r2SCAN gives I5LaSr [C2/c] a formation energy of -1.94 eV per atom.
r2SCAN predicts that SeTe2Zr3 [R32] has a formation energy of -1.17 eV per atom.
RPA@r2SCAN predicts that scheelite-type CaMoO4 [I4_1/a] has a formation energy of -2.63 eV per atom. Experimentally, CaMoO4 (I41/a) has a formation enthalpy of -1541.4 kJ/mol (single crystal, 298 K).
PET-OMAD-S (machine-learned potential) predicts that LuN3W [Ama2] has a formation energy of -0.88 eV per atom.
SOGGA gives N2Zr3 [R-3m] a formation energy of -1.61 eV per atom.
HSE06 predicts that ScZn3 [Pm-3m] (remark: doubtful: it includes the strain energy of another functional's geometry) has a formation energy of -0.23 eV per atom.
LDA predicts that ordered SnS1.25Te0.75 [P3m1] (remark: doubtful: it includes the strain energy of another functional's geometry) has a formation energy of -0.31 eV per atom.
r2SCAN gives AgLa2Si [Pmmm] a formation energy of -0.46 eV per atom.
PBEsol gives CdO3Sn [R-3c] a formation energy of -1.46 eV per atom.
r2SCAN gives LiHg2AlSe4 [I-4] a formation energy of -0.75 eV per atom.
PBEsol predicts that In2SSe3Zn [P1] has a formation energy of -0.58 eV per atom.
MS1 predicts that Ta4MoW5 [P4/mmm] has a formation energy of -0.11 eV per atom.
HSE06 gives CuPSr [F-43m] a formation energy of -0.52 eV per atom.
PBEsol predicts that Ge4PdPt3 [Pm] has a formation energy of -0.52 eV per atom.
HSE06 gives Au2BaGaGe [I-4m2] a formation energy of -0.50 eV per atom.
r2SCAN predicts that MoCu6Al [P4/mmm] has a formation energy of 0.09 eV per atom.
HSE06 gives Mg2O4Pt [Cmmm] a formation energy of -1.90 eV per atom.
HSE06 gives ordered TiCuIn0.5Ga0.5 [P-6m2] (remark: doubtful: it includes the strain energy of another functional's geometry) a formation energy of -0.21 eV per atom.
SOGGA gives CaGe2Br6 [R-3m] (remark: doubtful: it includes the strain energy of another functional's geometry) a formation energy of -1.17 eV per atom.
r2SCAN gives kesterite-type Cu2GeNiS4 a formation energy of -0.41 eV per atom.
SCAN gives NaPSr [F-43m] a formation energy of -0.96 eV per atom.
mBEEF gives Cu2SbTe [P-6m2] a formation energy of -0.03 eV per atom.
SCAN predicts that Al6CoIr2Nb2Ti [Cmmm] (remark: doubtful: it includes the strain energy of another functional's geometry) has a formation energy of -0.74 eV per atom.
AM05 gives Al3PSb2 [Imm2] a formation energy of -0.19 eV per atom.